DFT results

When an O vacancy in a stack of amorphous HfO2 between W(110) electrodes with 6.2 more O per nm² (9.6 Å from the electrode's outer plane at interface 1, in the amorphous HfO2, at a site bonded to 3 Hf, 8.8×10¹³ per cm²) is calculated with r²SCAN (remark: one site in one model; only metastable here; not checked against measurements), the formation energy with the electron reservoir at the electrode Fermi level and O2 molecules as the atomic reservoir is 6.75 eV, the ΔE(O at this site → O interstitial inside the metal electrode), negative if downhill is 6.82 eV and the segregation energy of this site's O to the nearer interface (negative = segregation favored) is 2.73 eV.

When the bimolecular gas-phase addition step H2O + RuO4 → RuO3(OH)2 is calculated with PW6B95-D3(BJ)//ωB97X-D3(BJ) (remark: not checked against measurements), the ΔH‡ (298 K, singlet path, vs. separated reactants) is 128.9 kJ mol⁻¹.

When PH3 adsorbed on Mo(110), with half a layer of O in threefold hollows (2×1) (coverage 0.89 per nm², intact) is calculated with r2SCAN+rVV10, the Bader charge on the adsorbate (net, positive for electron loss) is 0.12 e and the change in work function on adsorption (ΔΦ) is -0.62 eV.

When the gas-phase ion-pair formation e⁻ + InMe2(OPh) → InMe2⁺ + OPh⁻ + e⁻ is calculated with B2GP-PLYP-D3(BJ)//ωB97X-D3(BJ) (remark: not checked against measurements), the reaction threshold energy from thermochemistry at 0 K is 6.49 eV.

When the etch step HBr(g) → Br (on 1 Al) + H (on 1 O) (HBr splitting its H-Br bond, starting over Al and O) on amorphous Al2O3 with 7.2 F per nm² (1.11 nm² cell) is calculated with transition-state theory on r2SCAN+rVV10 (remark: not checked against measurements; a lower path may exist; a surface atom is also pulled from its site; one patch of a glass that a learned potential made; the surface is metastable, as it has a lower form), the common logarithm of the rate in s⁻¹ per empty site for crossing the barrier from the gas at 1 Torr and 600 °C is 4.3, the log10 of the rate constant in s⁻¹ for reaction from the adsorbed state at 25 °C is 7.1, the log10 of the rate constant in s⁻¹ for reaction from the adsorbed state at 250 °C is 9.6 and the log10 of the rate constant in s⁻¹ for reaction from the adsorbed state at 600 °C is 11.0.

We ran TASK on r2SCAN geometries on the intrinsic-type stacking fault on the (111) plane of cadmium telluride [#216] (under 2% compressive biaxial strain in the plane, repeated every 42 Å) (remark: not checked against measurements) and found that its calculated bandgap of the fault-free crystal is 1.969 eV.

We ran r2SCAN with semicore states on an In atom (bonded to 6 O at 2.10 to 2.52 Å) in melt-quenched amorphous InGaZnO4 (quench rate 3 K/ps) (defect-free, quenched sample 4) (remark: such values missed their lab check, which had only other elements; a learned potential made the glass) and found that its ¹¹⁵In NMR quadrupolar coupling parameter C_Q is 242 MHz.

We ran PBEsol on HSE06 geometries on interstitial H next to interstitial O in HfZrO4 [Pc] (polar orthorhombic phase, Hf and Zr in alternate (001) planes, charge 0, spin 1/2, about C1 symmetry, nucleus: Hf with 7 O at 2.02 to 2.25 Å, 2.08 Å from the atom with the most spin) (remark: this charge is never the stable one; the isotropic part lacks core polarization) and found that its Hf-177 isotropic HFCC is -18.4 MHz and its axial hyperfine constant b of hafnium-177 with A∥ = a + 2b is -0.45 MHz.

We ran ωB97M-V//ωB97X-D3(BJ) on the exit-channel complex of the gas-phase NbF5 + Al(CH3)3 → Nb(CH3)F4 + Al(CH3)2F ligand exchange (singlet) (remark: not checked against measurements) and found that its relative enthalpy at 298 K (vs. separated reactants) is -168.3 kJ mol⁻¹.

When the initial uptake of tricarbonyl(trimethylenemethane)ruthenium with no inhibitor on bare Ru(0001) versus amorphous Si3N4 with 4.3 F and 4.3 NH per nm² (precursor at 10 Pa) is calculated with transition-state theory on rev-vdW-DF2//r2SCAN+rVV10 (no better than guessing on published processes) (remark: this method missed its lab check on sticking probabilities; first steps on ideal surfaces, not a film's selectivity; one patch of a glass that a learned potential made; the slab has a lower form; this approach missed its lab check on selectivity; uptake on Ru(0001) may be too high; uptake on fluorinated Si3N4 may be too low), the log10 of the uptake rate on Ru(0001) over that on fluorinated Si3N4 (150 °C) is 15.9.

We ran rev-vdW-DF2 on CH2CH adsorbed on N/Ti-terminated TiN(100) (remark: this method missed its lab check) and found that its formation energy w.r.t. CH4(g) + H2(g) is 2.69 eV.

We ran r²SCAN on an H atom (nearest O at 0.977 and 2.46 Å; its O has Ga at 1.91 Å (which has 4 O), Zn at 1.99 Å (4 O), Zn at 2.46 Å (5 O)) at interstitial H (charge 0; as a hydroxyl; nearest metals Ga at 2.4 Å, Zn at 2.5 Å, Ga at 2.6 Å, Zn at 2.7 Å and Zn at 2.8 Å) in amorphous Ga-Zn-O with Ga:Zn = 1:2 (remark: not checked against measurements; a learned potential made the glass; this form is never the stable one in HSE06) and found that its Fermi contact term of the ¹H hyperfine interaction is -8.3 MHz, its principal value of A(¹H) with the smallest magnitude is 4.7 MHz, its principal hyperfine parameter A_ii of ¹H (second largest in magnitude) is -11.0 MHz and its ¹H A-tensor principal value (largest by absolute value) is -18.5 MHz.

We ran B2GP-PLYP-D3(BJ)//ωB97X-D3(BJ) on the SbOCl2 + Cl⁻ channel of DEA to gaseous SbOCl3 (remark: not checked against measurements) and found that its reaction threshold energy from thermochemistry at 0 K is -0.76 eV.

When the O2 + H⁻ channel of DEA to gaseous HO2 (parent molecule: hydroperoxyl radical) is calculated with ωB97M-V//ωB97X-D3(BJ) (remark: not checked against measurements), the reaction threshold energy from thermochemistry at 0 K is 1.29 eV.

We ran r2SCAN+rVV10 on a single Cu adatom on Ir(111) under 3% of biaxial tension (remark: this method missed its lab check on metal adatoms; the program warned about an electronic state) and found that its adatom binding energy relative to the free atom (negative = bound) is -3.778 eV.

We ran optB88-vdW//rev-vdW-DF2 on CHC* dissociation to CH* and C* over Si-terminated tetragonal MoSi2 (112) (remark: the same calculation in rev-vdW-DF2 missed its lab check; a much lower path may exist) and found that its E_a from the adsorbed reactant is 2.05 eV.

When gaseous NbBr5 (10 Pa in 100 Pa of N2) is calculated with unimolecular rate theory on r2SCAN-D4//PBE0-D3(BJ) (remark: the same calculation in ωB97M-V missed its lab check on main-group rates), the log10(k_max / s⁻¹) for total one-step unimolecular decomposition at 100 °C, with k_max an upper bound is -14.9, the log10(k_max / s⁻¹) for total one-step unimolecular decomposition at 200 °C, with k_max an upper bound is -8.3, the log10(k_max / s⁻¹) for total one-step unimolecular decomposition at 300 °C, with k_max an upper bound is -4.1, the log10(k_max / s⁻¹) for total one-step unimolecular decomposition at 400 °C, with k_max an upper bound is -1.5 and the temperature at which the upper bound on the total single-step unimolecular decomposition rate constant reaches 0.01 s⁻¹ is 375 °C.

We ran r²SCAN on Al-terminated D022 Al3Hf(001) with a flat, clean surface (primitive surface cell) (remark: not checked against measurements) and found that its interband reflection fraction for electrons is 0.12.

We ran r²SCAN on nickel monosilicide [#62] (MnP-type structure, axes b < a < c, in tension along [110], other stresses relaxed) (remark: the structure may change to another form before the highest stress) and found that its smallest nickel–silicon separation at maximum stress between atoms that were neighbours at zero strain is 2.28 Å, its maximum Ni–Si bond length at peak stress (bonds as defined in the unstrained crystal) is 2.81 Å, its minimum Ni–Ni distance at maximum stress among atoms that are neighbors in the unstrained crystal is 2.54 Å, its maximum Ni-Ni distance at maximum stress among pairs that are neighbors at zero strain is 3.01 Å, its minimum Si–Si distance at maximum stress among atoms that are neighbors in the unstrained crystal is 2.61 Å and its maximum Si-Si distance at maximum stress among pairs that are neighbors at zero strain is 2.79 Å.

We ran harmonic transition-state theory on optB88-vdW//rev-vdW-DF2 on the reaction ring-C6* → chain-C6* on Si-terminated C54-TiSi2(111) (chain-C6: a chain of bare carbon atoms, ring-C6: a ring of bare carbon atoms) (remark: the same calculation in rev-vdW-DF2 missed its lab check on barriers; the surface itself rearranges) and found that its 200 °C forward rate constant, log10(k/s⁻¹) is 2.4, its 300 °C forward rate constant, log10(k/s⁻¹) is 4.4, its 400 °C forward rate constant, log10(k/s⁻¹) is 5.8 and its decadic logarithm of the backward rate coefficient in s⁻¹ at 300 °C is -3.5.

When interstitial B in WO3 [P21/c] (in the growth that favours it most, with chemical potentials relative to the elements of -2.89 eV for B) is calculated with r2SCAN with HSE06 band edges (remark: a lower state may be missing; not checked against measurements), the defect formation energy at the valence band maximum (q = +3) is -7.59 eV and the formation energy with the Fermi level at midgap is -2.93 eV.

We ran r²SCAN on polar orthorhombic (Pca21) HfO2 with Ce on 6.25% of the cation sites ((111) film at +3% biaxial strain, one quasi-random Hf30Ce2O64 cell, uniform polarization reversal with oxygen crossing the cation planes, through Pbcm) (remark: the same calculation in r2SCAN+rVV10 missed its lab check; real films switch at far lower fields) and found that its intrinsic coercive field from the maximum slope of the switching path, forward is 18.4 MV/cm and its backward-switching intrinsic E_c, from the steepest gradient of the energy–polarization path is 18.4 MV/cm.

We ran PBE0-D3(BJ)/SMD//B3LYP-D4 with no outer waters on the aqueous conversion of [VO2(H2O)4]⁺ (distorted octahedral, singlet) to [VO(OH)2(H2O)]⁺ (tetrahedral, singlet) (balanced by liquid water) (remark: not checked against measurements) and found that its standard Gibbs energy change at 25 °C is 5.2 kJ mol⁻¹.

When the intrinsic stacking fault on (111) in Ge [Fd-3m] (repeated every 46 Å) is calculated with TASK on r2SCAN geometries (remark: not checked against measurements), the calculated bandgap narrowing is 0.120 eV, the valence band maximum relative to that of the perfect crystal is 0.039 eV and the conduction band minimum relative to that of the pristine bulk is -0.081 eV.